compound	case	theory	remark	result
clean TiN(100)	reaction ZnEt2 → ZnEt* + Et* (ZnEt2 = diethylzinc) at a full inhibitor layer of aniline (bound by aniline → C6H6N* + ½ H2; 4.5 per nm²), less one molecule per cell,, 1.78 nm² supercell	r2SCAN+rVV10	not checked against measurements; its electronic state is in doubt	activation barrier (from the adsorbed state) 0.68 eV
clean tungsten (110) surface	H2 adsorbed on a full inhibitor layer of aniline (bound by aniline → C6H6N* + ½ H2; 2.7 per nm²), 1.48 nm² supercell	RPBE//r2SCAN+rVV10	r2SCAN+rVV10 missed its lab check on layers' densities and losses	molecular adsorption energy (negative if bound) 0.03 eV
clean ruthenium (0001) surface	reaction Ru(C6H6)(chd) → Ru(chd)* + C6H6* (Ru(C6H6)(chd) = (benzene)(1,3-cyclohexadiene)ruthenium) at a full inhibitor layer of bis(dimethylamino)dimethylsilane (bound by SiMe2(NMe2)2 → SiC6H17N2* + ½ H2; 1.9 per nm²), 1.57 nm² supercell	r2SCAN+rVV10	not checked against measurements; the inhibitors move aside, over an unknown barrier; the top may be a constrained point on the way into the layer	transition-state energy (relative to the separated reactants) 0.52 eV
a-SiO$_{2}$ slab with 4.1 surface OH per nm²	tetrakis(dimethylamido)hafnium adsorbed on a full inhibitor layer of (dimethylamino)dimethyl(octyl)silane (bound by SiMe2(nOct)(NMe2) + H* → SiC10H23* + C2H7N; 2.8 per nm²), 1.45 nm² supercell	HSE06-D3(BJ)//r2SCAN+rVV10	not checked against measurements; one patch of a glass that a learned potential made; the slab has a lower form	molecular adsorption energy (negative if bound) -1.00 eV
bare C54-phase TiSi$_{2}$(001)	H2O adsorbed on a full inhibitor layer of acetylacetone (enol) (bound by Hacac → C5H7O2* + H*; 2.6 per nm²), supercell area 1.57 nm², p$_{gas}$ = 10 Pa	transition-state theory on optB88-vdW//r2SCAN+rVV10	r2SCAN+rVV10 missed its lab check on layers' densities and losses; includes a rearrangement of the surface; the slab has a lower form	log10 of the equilibrium fractional coverage by the intact molecule, ignoring reactions (250 °C) -8.3
a-HfO$_{2}$ slab with 6.7 surface OH per nm²	ZrCl4 adsorbed on a full inhibitor layer of (dimethylamino)trimethylsilane (bound by SiMe3(NMe2) + H* → SiC3H9* + C2H7N; 2.5 per nm²), supercell area 1.19 nm², p$_{gas}$ = 10 Pa	transition-state theory on ωB97M-V//r2SCAN+rVV10	not checked against measurements; one patch of a glass that a learned potential made; with estimated vibrations	log10 of the equilibrium fractional coverage by the intact molecule, ignoring reactions (250 °C) -0.3
clean copper (111) surface	reaction Ru(PhEt)(Et-chd) → Ru(PhEt)* + Et-chd* (Ru(PhEt)(Et-chd) = (1-ethyl-1,4-cyclohexadiene)(ethylbenzene)ruthenium) at a full inhibitor layer of acetic acid (bound by AcOH → C2H3O2* + ½ H2; 6.7 per nm²), supercell area 1.48 nm², p$_{gas}$ = 10 Pa	transition-state theory on optB88-vdW//r2SCAN+rVV10	not checked against measurements; a surface atom is drawn up, over an unknown barrier; from a constrained structure, not a true saddle; the final products' energy is unknown; with estimated vibrations	log10 of the net rate per site in s⁻¹, ignoring competing reactions (150 °C) -20.4; log10 of the net rate per site in s⁻¹, ignoring competing reactions (250 °C) -16.4; log10 of the net rate per site in s⁻¹, ignoring competing reactions (350 °C) -13.6
amorphous Si$_{3}$N$_{4}$ with 4.3×10¹⁴ cm⁻² NH$_{2}$ and 4.3×10¹⁴ cm⁻² NH	reaction [C9H21NO3Si]H* + Hf(NMe2)4 → [C9H21NO3Si]Hf(NMe2)3* + HNMe2 (Hf(NMe2)4 = tetrakis(dimethylamido)hafnium) at a full inhibitor layer of (3-aminopropyl)triethoxysilane (bound by APTES → SiC9H22NO3* + H*; 1.7 per nm²), supercell area 1.16 nm², p$_{gas}$ = 10 Pa	transition-state theory on optB88-vdW//r2SCAN+rVV10	not checked against measurements; an unconfirmed saddle; its edge-sharing tetrahedra may be unusually reactive; one patch of a glass that a learned potential made; the reference layer relaxed to a lower form; the separated products may be too high; the slab has a lower form; with estimated vibrations	log10 of the net rate per site in s⁻¹, ignoring competing reactions (150 °C) -4.3; log10 of the net rate per site in s⁻¹, ignoring competing reactions (250 °C) -5.0; log10 of the net rate per site in s⁻¹, ignoring competing reactions (350 °C) -5.5
clean molybdenum (110) surface	MoF6 adsorbed on a full inhibitor layer of trimethoxy(propyl)silane (bound by Si(nPr)(OMe)3 → SiC5H13O2* + CH2O* + ½ H2; 2.0 per nm²), 1.54 nm² supercell	r2SCAN+rVV10	it binds more strongly between the inhibitors; the adsorbed precursor is ionized, so this holds only at about one per cell	shortest distance from the molecule's F to an inhibitor's H 2.16 Å; height of the precursor's Mo above the undisturbed layer's top heavy atom 0.1 Å; net Bader charge of the adsorbed molecule -0.97 e
a-Al$_{2}$O$_{3}$ slab with 7.2 surface OH per nm²	reaction O-[C8H11O2Si]* + MoCl5 → O-MoCl4* + [C8H11O2Si]Cl at a full inhibitor layer of trimethoxy(phenyl)silane (bound by SiPh(OMe)3 + H* → SiC8H11O2* + CH4O; 1.8 per nm²), 1.11 nm² supercell	rev-vdW-DF2//r2SCAN+rVV10	not checked against measurements; an unconfirmed saddle; one patch of a glass that a learned potential made; the slab has a lower form	transition-state energy (relative to the separated reactants) 0.15 eV; activation barrier (from the adsorbed state) 0.93 eV